First-principles data

Br/Si(100)-(2×1) (two Br per dimer, one on each atom), one impact of a neutral 25 eV F atom, incident along the normal, on a line that passes 0.93 Å from Br 2.1 Å above the top and 0.70 Å from Si at the top, slab at 0 K, depths below the host's highest atom, negative above it by r2SCAN molecular dynamics (remark: one trajectory, not a mean) → distance from the projectile to its nearest atom (at 561.2 fs) 1.64 Å
rearranged amorphous Si<sub>3</sub>N<sub>4</sub> with F and NH, one impact of a neutral 5 eV H atom, incident along the normal, on a line that passes 1.77 Å from H 0.7 Å above the top and 1.30 Å from N at the top, slab at 0 K, depths below the host's highest atom, negative above it by r2SCAN molecular dynamics (remark: one trajectory, not a mean; a learned potential made the glass) → distance from the projectile to its nearest atom (at 12.4 fs) 1.27 Å, distance from the projectile to its nearest atom (at 14.7 fs) 1.40 Å, distance from the projectile to its nearest atom (at 19.4 fs) 1.75 Å, distance from the projectile to its nearest atom (at 26 fs) 1.71 Å, distance from the projectile to its nearest atom (at 33.1 fs) 1.81 Å, distance from the projectile to its nearest atom (at 37.5 fs) 2.87 Å
(101) surface of α-cristobalite (SiO<sub>2</sub>) with 4.9 F nm⁻², one impact of a neutral 50 eV Ar atom, incident along the normal, aimed at a point 0.1 Å from the highest Si atom, on a line that passes 0.72 Å from F 1.3 Å above the top and 0.10 Å from Si 0.1 Å below the top, slab at 0 K, depths below the host's highest atom, negative above it by r2SCAN molecular dynamics (remark: one trajectory, not a mean) → distance from the projectile to its nearest atom (at 26.2 fs) 1.76 Å, distance from the projectile to its nearest atom (at 37.8 fs) 1.89 Å, distance from the projectile to its nearest atom (at 65.9 fs) 3.02 Å, distance from the projectile to its nearest atom (at 94.2 fs) 2.41 Å, distance from the projectile to its nearest atom (at 140.2 fs) 3.32 Å, distance from the projectile to its nearest atom (at 168.9 fs) 3.73 Å
clean TiN(100), one impact of a neutral 5 eV F atom, incident along the normal, on a line that passes 1.08 Å from N at the top and 1.12 Å from Ti 0.2 Å below the top, slab at 0 K, depths below the host's highest atom, negative above it by r2SCAN molecular dynamics (remark: one trajectory, not a mean) → distance from the projectile to its nearest atom (at 1 fs) 2.92 Å, distance from the projectile to its nearest atom (at 7.9 fs) 2.37 Å, distance from the projectile to its nearest atom (at 14.7 fs) 1.91 Å, distance from the projectile to its nearest atom (at 23.2 fs) 1.43 Å, distance from the projectile to its nearest atom (at 26.2 fs) 1.51 Å, distance from the projectile to its nearest atom (at 39 fs) 1.99 Å
bare monoclinic HfO<sub>2</sub>(-111) slab, one impact of a neutral 25 eV F atom, incident along the normal, on a line that passes 0.80 Å from O 1.2 Å below the top and 1.59 Å from Hf 1.2 Å below the top, slab at 0 K, depths below the host's highest atom, negative above it by r2SCAN molecular dynamics (remark: one trajectory, not a mean) → distance from the projectile to its nearest atom (at 0.6 fs) 3.37 Å, distance from the projectile to its nearest atom (at 4.5 fs) 2.94 Å, distance from the projectile to its nearest atom (at 8.4 fs) 2.50 Å, distance from the projectile to its nearest atom (at 12.3 fs) 1.92 Å, distance from the projectile to its nearest atom (at 16.3 fs) 1.41 Å, distance from the projectile to its nearest atom (at 21.2 fs) 1.29 Å
W(110) without adsorbates, one impact of a neutral 50 eV Ar atom, incident at 55° from the normal, on a line that passes 1.28 Å from W at the top and 1.59 Å from W at the top, slab at 0 K, depths below the host's highest atom, negative above it by r2SCAN molecular dynamics (remark: one trajectory, not a mean) → distance from the projectile to its nearest atom (at 102.4 fs) 4.55 Å